Calculated properties

Calculations on an O atom (bonded to 3 In; 3.89 Å from the defect) at interstitial H (charge -1; as a hydroxyl; nearest metals In at 2.8 Å, In at 2.8 Å, In at 3.0 Å, In at 3.0 Å and In at 3.2 Å) in amorphous indium-gallium oxide (2:1 In:Ga) with r2SCAN (remark: not checked against measurements; a learned potential made the glass; metals trap two of the electrons, and in HSE06 such forms are almost never as stable as charge +1; includes a lasting rearrangement of the glass; without the cell's charged background, about 0.2 eV higher per unit of positive charge; with the core hole its sign may differ) yield an O 1s binding energy shift in the initial-state approximation, relative to the O mean in the pristine film of -0.41 eV and an initial-state chemical shift of the O 1s XPS binding energy from the same atom's defect-free value of -0.12 eV. Calculations on an O atom (bonded to 2 Ga and 1 Zn; 2.60 Å from the defect) at interstitial H (charge -1; as H on metal; nearest metals Zn at 1.6 Å, Zn at 1.8 Å, Zn at 2.6 Å, Ga at 2.9 Å and Ga at 3.4 Å) in amorphous In-Ga-Zn oxide (In:Ga:Zn = 1:3:6) with r2SCAN (remark: not checked against measurements; a learned potential made the glass; usually not the lowest form at this charge; includes a lasting rearrangement of the glass; without the cell's charged background, about 0.2 eV higher per unit of positive charge; with the core hole its sign may differ) yield an O 1s binding energy shift in the initial-state approximation, relative to the O mean in the pristine film of -0.13 eV and an initial-state chemical shift of the O 1s XPS binding energy from the same atom's defect-free value of -0.04 eV. With r2SCAN, we obtain for an O atom (bonded to 1 Ga and 3 Zn; 3.19 Å from the defect) at interstitial H (charge -1; as H on metal; nearest metals In at 2.0 Å, In at 2.0 Å, Zn at 2.6 Å, Zn at 3.0 Å and Ga at 3.2 Å) in amorphous In-Ga-Zn oxide (In:Ga:Zn = 5:1:3) (remark: not checked against measurements; a learned potential made the glass; usually not the lowest form at this charge; without the cell's charged background, about 0.2 eV higher per unit of positive charge; with the core hole its sign may differ) an O 1s binding energy shift in the initial-state approximation, relative to the O mean in the pristine film of 0.64 eV and an initial-state chemical shift of the O 1s XPS binding energy from the same atom's defect-free value of 0.00 eV. With r2SCAN, we obtain for an O atom (bonded to 3 Zn; to 4 Zn without the defect; 3.49 Å from the defect) at interstitial H (charge +1; as a hydroxyl; nearest metals Zn at 2.4 Å, Zn at 2.5 Å, Zn at 2.5 Å, Zn at 2.6 Å and Zn at 2.6 Å) in amorphous gallium-zinc oxide (1:5 Ga:Zn) (remark: not checked against measurements; a learned potential made the glass; without the cell's charged background, about 0.2 eV higher per unit of positive charge; with the core hole its sign may differ) an O 1s binding energy shift in the initial-state approximation, relative to the O mean in the pristine film of -0.64 eV and an initial-state chemical shift of the O 1s XPS binding energy from the same atom's defect-free value of -0.23 eV. Calculations on an O atom (bonded to 2 In and 2 Zn; 3.29 Å from the defect) at an O vacancy (charge 0; the missing O was bonded to 2 In, 1 Ga and 1 Zn; nearest metals Ga at 1.6 Å, In at 1.9 Å, Zn at 2.3 Å, In at 2.7 Å and Ga at 3.0 Å) in amorphous In-Ga-Zn oxide (In:Ga:Zn = 1:1:2) with r2SCAN (remark: not checked against measurements; a learned potential made the glass; includes a lasting rearrangement of the glass; with the core hole its sign may differ) yield an O 1s binding energy shift in the initial-state approximation, relative to the O mean in the pristine film of 0.16 eV and an initial-state chemical shift of the O 1s XPS binding energy from the same atom's defect-free value of -0.18 eV. Calculations on an O atom (bonded to 2 Ga and 1 Zn; 3.90 Å from the defect) at an O vacancy holding two H (charge +2; as one H on metal and a hydroxyl; the missing O was bonded to 2 Ga and 1 Zn; nearest metals Ga at 1.8 Å, Ga at 2.1 Å, Zn at 2.5 Å, Ga at 2.9 Å and Ga at 3.1 Å) in amorphous Ga-Zn oxide (Ga:Zn = 5:1) with r2SCAN (remark: not checked against measurements; a learned potential made the glass; without the cell's charged background, about 0.2 eV higher per unit of positive charge; with the core hole its sign may differ) yield an O 1s binding energy shift in the initial-state approximation, relative to the O mean in the pristine film of 0.40 eV and an initial-state chemical shift of the O 1s XPS binding energy from the same atom's defect-free value of 0.50 eV. With r2SCAN, we obtain for an O atom (bonded to 1 Ga and 2 Zn; 2.97 Å from the defect) at an O vacancy holding one H (charge -1; as H on metal; the missing O was bonded to 2 Ga and 1 Zn; nearest metals Ga at 1.4 Å, Ga at 2.0 Å, Zn at 2.0 Å, Ga at 3.3 Å and Ga at 3.5 Å) in amorphous Ga-Zn oxide (Ga:Zn = 1:1) (remark: not checked against measurements; a learned potential made the glass; metals trap two of the electrons; includes a lasting rearrangement of the glass; without the cell's charged background, about 0.2 eV higher per unit of positive charge; with the core hole its sign may differ) an O 1s binding energy shift in the initial-state approximation, relative to the O mean in the pristine film of -0.33 eV and an initial-state chemical shift of the O 1s XPS binding energy from the same atom's defect-free value of 0.03 eV. With r2SCAN, we obtain for an O atom (bonded to 2 In and 1 Zn; to 3 In and 1 Zn without the defect; 2.86 Å from the defect) at an O vacancy (charge +2; the missing O was bonded to 3 In; nearest metals In at 2.0 Å, In at 2.3 Å, Zn at 3.3 Å, In at 3.3 Å and In at 3.6 Å) in amorphous In-Zn oxide (In:Zn = 2:1) (remark: not checked against measurements; a learned potential made the glass; the structure isn't a minimum in HSE06; includes a lasting rearrangement of the glass; without the cell's charged background, about 0.2 eV higher per unit of positive charge; with the core hole its sign may differ) an O 1s binding energy shift in the initial-state approximation, relative to the O mean in the pristine film of -0.09 eV and an initial-state chemical shift of the O 1s XPS binding energy from the same atom's defect-free value of -0.28 eV.